DFT results

Task: estimate the LDA on r2SCAN+rVV10 geometries result for a freestanding (111)-oriented monoclinic ZrO2 (P21/c) thin film with a thickness of 5 cation layers (NH substituted for O on both faces, 4 per face per 49 Å² cell) (remark: not checked against measurements; sensitive to the arrangement of H).
Answer: magnitude of the vacuum-level step across the film 0.00 eV

Task: estimate the LDA on r2SCAN+rVV10 geometries result for an antipolar Pbca HfO2 (100) slab in vacuum (6 cation layers) (1 O replaced with 1 NH per face per 26 Å² surface unit cell, indices based on a 10.0 × 5.2 × 5.0 Å unit cell) (remark: not checked against measurements; sensitive to the arrangement of H).
Answer: magnitude of the vacuum-level step across the film 0.00 eV